{"compound": "amorphous In-Ga-O with In:Ga = 1:2", "system": "O atom (bonded to 1 In and 2 Ga; 3.88 Å from the defect) at interstitial H (charge +1; as a hydroxyl; nearest metals Ga at 2.4 Å, In at 2.8 Å, Ga at 2.8 Å, In at 3.0 Å and Ga at 3.1 Å)", "method": "LAK on r2SCAN geometries", "remark": "such values missed their lab check; a learned potential made the glass", "¹⁷O quadrupole coupling constant (C_Q) [MHz]": 5.67}
{"compound": "amorphous In-Zn-O with In:Zn = 5:1", "system": "O atom (bonded to 4 In at 2.10 to 2.18 Å), quenched sample no. 5, free of defects", "method": "LAK on r2SCAN geometries", "remark": "such values missed their lab check; a learned potential made the glass", "¹⁷O quadrupole coupling constant (C_Q) [MHz]": -2.15}
{"compound": "amorphous In-Zn-O with In:Zn = 1:2", "system": "O atom (bonded to 2 In and 2 Zn; to 2 In and 3 Zn without the defect; 3.14 Å from the defect) at an O vacancy (charge 0; the missing O was bonded to 2 In and 2 Zn; nearest metals Zn at 2.1 Å, Zn at 2.2 Å, In at 2.3 Å, In at 2.6 Å and Zn at 3.3 Å)", "method": "HSE06 on r2SCAN geometries", "remark": "such values missed their lab check; a learned potential made the glass; the sign means little, as η is near 1", "¹⁷O quadrupole coupling constant (C_Q) [MHz]": -3.08}
{"compound": "amorphous In-Ga-Zn oxide (In:Ga:Zn = 2:3:1)", "system": "O atom (bonded to 2 In and 1 Zn; 2.80 Å from the defect) at interstitial H (charge -1; as H on metal; nearest metals Ga at 1.7 Å, Zn at 1.8 Å, Ga at 2.7 Å, Ga at 3.1 Å and In at 3.2 Å)", "method": "HSE06 on r2SCAN geometries", "remark": "such values missed their lab check; a learned potential made the glass; usually not the lowest form at this charge", "¹⁷O quadrupole coupling constant (C_Q) [MHz]": 6.81}